Computed values

We ran DFT-r2SCAN on LiVBeH5 (space group C2/c) and found that its maximum local moment m_max is 1.65 μB, its magnetic polarization J is 0.00 T and its energy advantage of parallel spin alignment over the best alternative arrangement is -155 meV per magnetic atom. We ran DFT-PBE on K₃MoCl₆ (potassium molybdenum chloride) (space group #14) and found that its maximum local moment m_max is 2.02 μB, its magnetic polarization J is 0.00 T and its energy advantage of parallel spin alignment over the best alternative arrangement is -1 meV per magnetic atom. We ran DFT-PBE on CsMoF6 (space group C2/m) and found that its maximum local moment m_max is 0.51 μB, its magnetic polarization J is 0.07 T and its energy advantage of parallel spin alignment over the best alternative arrangement is 0.0 meV per magnetic atom. We ran DFT-r2SCAN on GdCu₂O₄ (gadolinium copper oxide) (space group #15) and found that its maximum local moment m_max is 6.89 μB, its magnetic polarization J is 0.00 T and its energy advantage of parallel spin alignment over the best alternative arrangement is -2 meV per magnetic atom. When Sm₃Fe₄ThO₁₂ (samarium iron thorium oxide) (space group #6) is calculated with DFT-HSE06 (remark: 4f moments left out), the maximum local moment m_max is 3.94 μB, the magnetic polarization J is 0.03 T and the energy advantage of parallel spin alignment over the best alternative arrangement is -58 meV per magnetic atom. We ran r2SCAN+U on C₂CrO₄ (space group #12) and found that its maximum local moment m_max is 3.08 μB, its magnetic polarization J is 0.00 T and its energy advantage of parallel spin alignment over the best alternative arrangement is -3 meV per magnetic atom. When UPtGe (uranium platinum germanide) (space group #62) is calculated with DFT-PBE, the maximum local moment m_max is 1.99 μB, the magnetic polarization J is 0.00 T, the magnitude of the spin polarization at the Fermi level is 0.0 % and the energy advantage of parallel spin alignment over the best alternative arrangement is -11 meV per magnetic atom. When Li₃NiF₆ (lithium nickel fluoride) (space group #12) is calculated with r2SCAN+U, the maximum local moment m_max is 0.89 μB, the magnetic polarization J is 0.00 T and the energy advantage of parallel spin alignment over the best alternative arrangement is -55 meV per magnetic atom.